Calculated properties

crystal & case & functional & E_kin,⊥(SiCl) at t = 9.84 fs [eV] & E_kin,⊥(SiCl) at t = 20.49 fs [eV] & E_kin,⊥(SiCl) at t = 34.32 fs [eV] & E_kin,⊥(SiCl) at t = 50.8 fs [eV] & E_kin,⊥(SiCl) at t = 68.78 fs [eV] & E_kin,⊥(SiCl) at t = 90.39 fs [eV] \\
\hline
initially clean asymmetric-dimer Si(100)-p(2×2) with Cl added to a coverage of 1.7 × 10¹⁴ atoms/cm² & recoil ejection of SiCl from the surface, SiCl with 3 Si-Si bonds to the surface given 9.227 eV of translational energy straight out along the normal, its Si starting 1.93 Å under the highest atom, single run in a 1.18 nm² cell at 0 K & r²SCAN molecular dynamics & 8.28 & 6.23 & 3.99 & 2.78 & 1.90 & 1.17 \\